Simulation summary

r²SCAN gives CuMgSi4O10 (space group P4/ncc) a nearest neighbours (Si–O) of 1.60 Å, a nearest neighbours (Cu–O) of 1.95 Å and a nearest neighbours (Mg–O) of 2.13 Å.
r²SCAN gives Mn2RhPd (space group Cmmm) a nearest neighbours (Mn–Pd) of 2.68 Å and a nearest neighbours (Mn–Rh) of 2.68 Å.
r²SCAN+rVV10 predicts that Rb2PtBr4 (space group I4/mmm) has a nearest neighbours (Pt–Br) of 2.45 Å and a nearest neighbours (Rb–Br) of 3.48 Å.
r²SCAN predicts that Pd6Ag2Sn (space group C2/m) has a nearest neighbours (Pd–Sn) of 2.70 Å, a nearest neighbours (Pd–Pd) of 2.72 Å and a nearest neighbours (Pd–Ag) of 2.74 Å.
r²SCAN+rVV10 predicts that Mg4ZnO4(OH)2 (space group P-3m1) has a nearest neighbours (O–H) of 0.96 Å, a nearest neighbours (Mg–O) of 2.04 Å and a nearest neighbours (Zn–O) of 2.14 Å.
r²SCAN predicts that La5Co2Zn (space group I4/mcm) has a nearest neighbours (La–Co) of 2.97 Å and a nearest neighbours (La–Zn) of 3.29 Å.
r²SCAN+rVV10 gives C14H8I2N4 (space group P21/c) a nearest neighbours (C–H) of 1.08 Å, a nearest neighbours (C–N) of 1.16 Å, a nearest neighbours (C–C) of 1.22 Å and a nearest neighbours (C–I) of 2.02 Å.
r²SCAN predicts that YFe2Al9 (space group I41/amd) has a nearest neighbours (Fe–Al) of 2.51 Å, a nearest neighbours (Al–Al) of 2.59 Å and a nearest neighbours (Y–Al) of 3.26 Å.
r²SCAN predicts that Rb2ThF7 (space group C2/c) has a nearest neighbours (F–F) of 1.99 Å, a nearest neighbours (Th–F) of 2.24 Å and a nearest neighbours (Rb–F) of 2.78 Å.
r²SCAN gives Pd8CuIn2 (space group C2/m) a nearest neighbours (Pd–Cu) of 2.62 Å, a nearest neighbours (Pd–In) of 2.68 Å and a nearest neighbours (Pd–Pd) of 2.69 Å.
r²SCAN gives Mn5Ge3 (space group P63/mcm) a nearest neighbours (Mn–Ge) of 2.48 Å and a nearest neighbours (Mn–Mn) of 2.50 Å.
r²SCAN+rVV10 gives CsDyBeSe3 (space group P21/m) a nearest neighbours (Be–Se) of 2.20 Å, a nearest neighbours (Dy–Se) of 2.81 Å and a nearest neighbours (Cs–Se) of 3.57 Å.
r²SCAN predicts that Y5In (space group Cmmm) has a nearest neighbours (Y–Y) of 3.44 Å and a nearest neighbours (Y–In) of 3.45 Å.
r²SCAN+rVV10 gives SrNi4Bi12 (space group Im-3) a nearest neighbours (Ni–Bi) of 2.67 Å and a nearest neighbours (Sr–Bi) of 3.58 Å.
r²SCAN predicts that CaCr4S8 (space group R-3m) has a nearest neighbours (Cr–S) of 2.37 Å and a nearest neighbours (Ca–S) of 2.80 Å.
r²SCAN predicts that LaCu2Zn (space group Pnma) has a nearest neighbours (Cu–Cu) of 2.54 Å, a nearest neighbours (Cu–Zn) of 2.54 Å and a nearest neighbours (La–Cu) of 2.82 Å.
r²SCAN predicts that Na2CuRhO4 (space group P2/m) has a nearest neighbours (Cu–O) of 2.04 Å, a nearest neighbours (Rh–O) of 2.04 Å and a nearest neighbours (Na–O) of 2.34 Å.
r²SCAN gives AlAm3O6 (space group Cmc21) a nearest neighbours (Al–O) of 1.76 Å and a nearest neighbours (Am–O) of 2.26 Å.
r²SCAN+U predicts that RbCuPdF5 (space group Imma) has a nearest neighbours (Cu–F) of 1.92 Å, a nearest neighbours (Pd–F) of 1.97 Å and a nearest neighbours (Rb–F) of 2.78 Å.
r²SCAN gives Ba3Au4Sn2 (space group C2/m) a nearest neighbours (Au–Sn) of 2.72 Å and a nearest neighbours (Ba–Au) of 3.55 Å.
r²SCAN predicts that Y5PdZn4 (space group P4/mmm) has a nearest neighbours (Y–Pd) of 3.04 Å and a nearest neighbours (Y–Zn) of 3.06 Å.
r²SCAN+rVV10 predicts that HgZr4S8 (space group R-3m) has a nearest neighbours (Zr–S) of 2.57 Å and a nearest neighbours (Hg–S) of 3.31 Å.
r²SCAN+rVV10 predicts that OsCl4F2 (space group P-1) has a nearest neighbours (Os–F) of 1.87 Å and a nearest neighbours (Os–Cl) of 2.26 Å.
r²SCAN gives La6RuSn2 (space group P-62m) a nearest neighbours (La–Ru) of 2.98 Å and a nearest neighbours (La–Sn) of 3.37 Å.
r²SCAN+rVV10 predicts that K5AgCl6 (space group C2/m) has a nearest neighbours (Ag–Cl) of 2.84 Å and a nearest neighbours (K–Cl) of 3.04 Å.
r²SCAN gives YHfNi2P2 (space group P63/mmc) a nearest neighbours (Ni–P) of 2.18 Å, a nearest neighbours (Hf–Ni) of 2.77 Å and a nearest neighbours (Y–P) of 2.95 Å.
r²SCAN predicts that Mn2Ni3Ge (space group R-3m) has a nearest neighbours (Ni–Ge) of 2.33 Å and a nearest neighbours (Mn–Mn) of 2.74 Å.
r²SCAN predicts that TiNb14Ir (space group Cmmm) has a nearest neighbours (Nb–Ir) of 2.79 Å, a nearest neighbours (Nb–Nb) of 2.80 Å and a nearest neighbours (Ti–Nb) of 2.81 Å.
r²SCAN+rVV10 gives Ac3Bi2Te (space group Immm) a nearest neighbours (Ac–Bi) of 3.38 Å and a nearest neighbours (Ac–Te) of 3.40 Å.
r²SCAN predicts that Sr2MgUS5 (space group Cmc21) has a nearest neighbours (Mg–S) of 2.38 Å, a nearest neighbours (U–S) of 2.68 Å and a nearest neighbours (Sr–S) of 2.96 Å.
r²SCAN+rVV10 predicts that Rb2CdGeBr6 (space group R-3) has a nearest neighbours (Cd–Br) of 2.75 Å, a nearest neighbours (Ge–Br) of 2.76 Å and a nearest neighbours (Rb–Br) of 3.44 Å.
r²SCAN predicts that BaSrH4 (space group P4/mmm) has a nearest neighbours (Sr–H) of 2.59 Å and a nearest neighbours (Ba–H) of 2.69 Å.